First-principles data

* monoclinic Cu4AlGaS6 (space group Cm), (001) in-plane biaxial strain of +2.4%, no out-of-plane cell relaxation: HSE06 calculated energy gap 0.00 eV
* tetragonal Ba4CuZn (space group P4/mmm): HSE06 calculated energy gap 0.00 eV
* AlAs, (110) biaxial strain, ε = +0.75%: LDA calculated energy gap 1.26 eV [experiment: unstrained AlAs (F-43m): band gap 2.16 eV (298 K)]
* cubic HfWIn4 (space group F-43m): HSE06 calculated energy gap 0.00 eV
* MgCd2Zn4O7 (space group Cm), -1% biaxial strain in the (001) plane: HSE06 calculated energy gap 2.28 eV
* SrHfNb2O8 (space group P-3m1), on the lattice of SrHfV2O8: r2SCAN calculated energy gap 4.74 eV
* Mg2Si (space group Fm-3m), +2.4% uniaxial strain along [001]: HSE06 calculated energy gap 0.50 eV [experiment: unstrained Mg2Si (antifluorite, Fm-3m): band gap 0.77 eV (0 K)]
* tetragonal MgSe (space group P42/mnm): GW (G0W0@HSE06) calculated energy gap 4.56 eV [experiment: MgSe (zinc blende, F-43m): band gap 4.05 eV (300 K)]
* tetragonal RuPdAs (space group P4/nmm): HSE06 calculated energy gap 0.00 eV
* rhombohedral Cs2Rb2CdP2 (space group R-3m), in the Cs2K2CdP2 lattice: PBEsol calculated energy gap 0.74 eV
* tetragonal Cs4TlI5 (space group I4): r2SCAN calculated energy gap 3.98 eV
* monoclinic Al2H5F (space group C2): DD-PBE0 calculated energy gap 4.95 eV